Crystal; System; Theory; Remark; Result
monolayer SnS2 on a polar monolayer of CuInP2Se6; √3×√3 on 1×1 cells, rotated by 30°, the polar layer strained to fit, as the polar layer's dipole switches from away from SnS2 to toward it; HSE06 on r²SCAN+rVV10 geometries; not checked against measurements; "change in the valence band offset (SnS2's edge minus the polar layer's) -0.305 eV; change in the conduction band offset (SnS2's edge minus the polar layer's) -0.796 eV; change in the mean electrostatic potential at SnS2's atoms relative to the polar layer's 0.323 V"
monolayer H-MoTe2 on a polar monolayer of α-In2Se3-type Ga2S3; 1×1 on 1×1 cells, the polar layer strained to fit, as the polar layer's dipole switches from away from H-MoTe2 to toward it; HSE06 on r²SCAN+rVV10 geometries; not checked against measurements; "change in the valence band offset (H-MoTe2's edge minus the polar layer's) -1.611 eV; change in the mean electrostatic potential at H-MoTe2's atoms relative to the polar layer's 1.596 V"
ML MoS2 atop polar ML CuInP2Se6; 2×2 on 1×1 cells, the polar layer strained to fit, as the polar layer's dipole switches from away from MoS2 to toward it; rev-vdW-DF2 with spin-orbit coupling; not checked against measurements; "change in the valence band offset (MoS2's edge minus the polar layer's) -0.292 eV; change in the conduction band offset (MoS2's edge minus the polar layer's) -0.325 eV; change in the mean electrostatic potential at MoS2's atoms relative to the polar layer's 0.310 V"
monolayer SnSe2 on a polar monolayer of α-In2Se3-type Ga2Se3; 1×1 on 1×1 cells, the polar layer strained to fit, as the polar layer's dipole switches from away from SnSe2 to toward it; HSE06 on r²SCAN+rVV10 geometries; not checked against measurements; "change in the valence band offset (SnSe2's edge minus the polar layer's) -1.289 eV; change in the conduction band offset (SnSe2's edge minus the polar layer's) -1.484 eV; change in the mean electrostatic potential at SnSe2's atoms relative to the polar layer's 1.248 V"